{"formula": "V_O–2H complex near the interface of m-HfO2(001) on a-SiO2", "case": "z = 6.2 Å into amorphous SiO2, with z = 0 at interface 1", "xc": "HISS", "remark": "one site in one model; its depth differs with its charge; not checked against measurements", "−ΔE for the capture of 2 free H atoms, with q = +1 before and after capture [eV]": 4.33}
{"formula": "O vacancy with added 2 H near the interface of Al2O3 on 4H-SiC(0001)", "case": "0.8 Å deep in amorphous Al2O3 measured from interface 1, Al2O3 on the (0001) Si face of 4H-SiC", "xc": "HISS", "remark": "one site in one model; a lower structure may be missing; not checked against measurements", "−ΔE for the capture of 2 free H atoms, with q = +2 before and after capture [eV]": 5.96}